Simulation summary

formula  system  method  remark  activation energy for molecular desorption from the Arrhenius equation at 250 °C [eV]  log10 of the pre-exponential factor for molecular desorption in s⁻¹ at 250 °C  log10[k_des,mol (s⁻¹)] at 150 °C  log10[k_des,mol (s⁻¹)] at 250 °C
amorphous Si3N4 film surface with NH2 and NH site densities of 4.3 and 4.3 nm⁻², respectively  (diisopropylamino)silane adsorbed, supercell area of 1.16 nm²  transition-state theory on r2SCAN+rVV10  not checked against measurements; one patch of a glass that a learned potential made; the slab has a lower form  0.57  17.8  11.0  12.3